When polar orthorhombic Hf₀.₅Zr₀.₅O₂ (space group 29) with cation-site Gd at 18.8% and compensating O vacancies on 4.69% of the O sublattice (stress-free, one quasi-random Hf13Zr13Gd6O61 cell, single domain, axis 1 the long one and 3 along the polarization as counted from fluorite) is calculated with r2SCAN+rVV10 (remark: not checked against measurements; the polar phase is strongly distorted; a more distorted form of the stress-free polar phase is lower), the elastic stiffness constant C44 is 58 GPa, the elastic stiffness constant C55 is 66 GPa and the elastic stiffness constant C66 is 79 GPa.